compound & space group & method & bulk modulus [GPa] \\
\hline
Ti₄PbSiN₂ & P2/m, no. 10 & r2SCAN meta-GGA & 157 \\
SrZn2O3 & Immm & SevenNet-0 (machine-learned potential) & 115 \\
ZnHfO₃ & R3̄, no. 148 & DFT (PBEsol) & 171 \\
Tl₂LiMnH₆ & P3̄m1, no. 164 & DFT-LDA & 26 \\
V₅Si & Cmmm, no. 65 & PET-MAD-S 1.6 (machine-learned potential) & 175 \\
W₂Cu₅Pt₇Pd₂ & I4̄2m, no. 121 & PET-OMat-S (machine-learned potential) & 214 \\
CaVIrGe₂ & I4̄m2, no. 119 & SevenNet-l3i5 (machine-learned potential) & 88 \\
HfTi₂N₂ & Immm, no. 71 & DFT (PBEsol) & 213 \\
La₄CoBi₂ & Cmmm, no. 65 & DFT (PBEsol) & 51 \\
Mg₂NiAg & Fm3̄m, no. 225 & DFT (PBEsol) & 83 \\
Pd₂Sb & Cmc2₁, no. 36 & DFT (PBEsol) & 151 \\
SbI₂ & C2/m, no. 12 & rev-vdW-DF2 & 14 \\